First-principles data

With vdW-DF, we obtain for NbSeS in Pm a density of states within about 0.4 eV of the Fermi energy of 0.604 states/eV per atom.
With r²SCAN, we obtain for D019 MoCo3 (-2% uniaxial strain along [1-100]) a magnetic moment of 0.4 μB/atom.
Calculations on Mg2ZnAl in P1 with r²SCAN yield a cell volume per atom of 19 Å3/atom.
Calculations on WMo3S6Se2 in Imm2 (at 2 GPa) with r2SCAN+D3(BJ) yield a cell length a of 3.186 angstrom, a lattice parameter b of 24.43 angstrom, a lattice constant c of 5.512 angstrom, a D_calc of 6.362 g/cm3, a mean distance to the closest neighbouring atom of 2.414 angstrom and a shortest Se nearest-neighbour distance of 2.510 angstrom.
With r²SCAN, we obtain for SrIr2In9 in P6/mmm a density of states within about 0.4 eV of the Fermi energy of 0.250 states/eV per atom.
Calculations on Zr4NbCN4 in R3m with MACE-MPA-0 (machine-learned potential) yield a bulk modulus B of 266 GPa.
With r²SCAN, we obtain for alpha-NbPt3 (-0.5% biaxial strain in the (001) plane) a density of states within about 0.2 eV of the Fermi energy of 0.560 states/eV per atom, an E_strain of 1.177 meV/atom and a mean in-plane normal stress in the tension-positive convention of -2.298 GPa.
With r²SCAN, we obtain for barium iron tantalate in P4/mmm (P4/mmm order with 67% unlike pairs) (remark: not the ground state) a D_calc of 7.485 g/cm3, a mean distance to the closest neighbouring atom of 2.172 angstrom, a cell length a of 5.770 angstrom and a lattice constant c of 4.047 angstrom.
Calculations on Nb6Pd7 in R-3m with PBEsol yield a density of states within about 0.4 eV of the Fermi energy of 1.044 states/eV per atom.
Calculations on CaIr2Al7 in I4/mmm with r2SCAN+rVV10+SOC yield an E_form of -0.5 eV/atom.
Calculations on CrInTe4 in P2/m (-1.5% uniaxial strain along [010]) with HSE06 yield a highest spin moment of any atom of 3.358 Bohr magnetons and a longitudinal stress in uniaxial tension (+) or compression (−) of -1.173 GPa.
Calculations on NiPd4In in Cmmm with HSE06 yield a calculated bandgap energy of 0.0 eV.
Calculations on MgZn3S2Se2 in Pmm2 with PET-MAD-S 1.6 (machine-learned potential) yield a cell volume per atom of 22 Å3/atom.
With MS0, we obtain for Hf5Te4 in I4/m a density of states within about 0.2 eV of the Fermi energy of 0.535 states/eV per atom.
Calculations on NbNi2 in P63/mmc (-3% biaxial strain in the (0001) plane) with PBEsol yield a cell volume per atom of 12 Å3/atom.
Calculations on ScPd2Ga in Cmcm with MACE-MPA-0 (machine-learned potential) (remark: without LO-TO splitting) yield a maximum zone-center phonon frequency (no LO-TO splitting) of 232 cm-1.
With r2SCAN+rVV10, we obtain for Nb2MoSe4Te2 in P3m1 a cell volume per atom of 24 Å3/atom.
Calculations on CuNbO3 in P21/c (-2% biaxial strain in the (001) plane) with HSE12s yield a strong-absorption edge at α = 10 × 10⁴ cm⁻¹ of 2.657 eV, an optical reflectance for 589 nm light of 24.43 %, a refractive index at a wavelength of 589 nm of 2.955, an imaginary refractive index (589 nm) of 0.002, a refractive index at a wavelength of 193 nm of 2.685 and an imaginary refractive index (193 nm) of 0.839.
Calculations on C18H12ClN3O3 in P-1 with r2SCAN+D3(BJ)-ATM yield an E_form of -0.1 eV/atom.
Calculations on Sc3Cu2Cd in P4/mmm with r²SCAN yield a D_calc of 5.584 g/cm3, a mean distance to the closest neighbouring atom of 2.842 angstrom, a cell length a of 3.268 angstrom, a lattice constant c of 10.42 angstrom and an average Cd-site bond length (8 nearest neighbors) of 3.076 angstrom.
With vdW-DF3-opt2, we obtain for Zr2PbP in P63/mmc (-1.5% biaxial strain in the (10-10) plane) a calculated bandgap energy of 0.0 eV.
With MACE-MPA-0 (machine-learned potential), we obtain for CrGa in P21 an E_form of 0.1 eV/atom.
Calculations on ErSBr in Pmmn with r2SCAN+D3(BJ) yield a cell volume per atom of 29 Å3/atom.
With PBEsol, we obtain for Zr5VC6 in C2/m (-1.5% biaxial strain in the (001) plane) a density of states within about 0.4 eV of the Fermi energy of 0.278 states/eV per atom, an E_strain of 9.487 meV/atom and a mean in-plane normal stress in the tension-positive convention of -8.086 GPa.
With WC, we obtain for Pb2ScBiO6 in R-3 a conduction-band effective mass of 0.53 m0.
Calculations on Co3Au3Sn2 in Pm with PBEsol yield a cell volume per atom of 16 Å3/atom.
With r²SCAN, we obtain for BaFePtO6 in P-31c (spins alternating (0001) planes) (remark: doubtful: the cells may be in different spin or electronic states, so their differences needn't come from the stated change) a density of states within about 0.4 eV of the Fermi energy of 0.409 states/eV per atom, a spin polarisation near the Fermi level of -41.69 % and a ΔE relative to the FM-initialized calculation of -23.91 meV per Fe atom.
Calculations on Ti2MnSe3S3 in Cm with r2SCAN-L (remark: doubtful: it includes the strain energy of another functional's geometry) yield an E_form of -1.1 eV/atom.
With r²SCAN, we obtain for MgHg2Be2S5 in I-4m2 a hole effective mass (harmonic mean over directions) of 0.498 m0.
With SG4, we obtain for NaVN2 in Fd-3m a Hill shear modulus of 17.88 GPa, a Hill Young's modulus EH of 50.86 GPa, an elastic stiffness coefficient c11 of 122.0 GPa, an elastic stiffness coefficient c12 of 102.9 GPa and an elastic stiffness coefficient c44 of 27.18 GPa.
Calculations on MoNi5 in Cmmm with EAM (force field) yield a cell volume per atom of 11 Å3/atom.
Calculations on AlGa3S4Br4 in Cm with r2SCAN+D3(BJ) yield a cell volume per atom of 26 Å3/atom.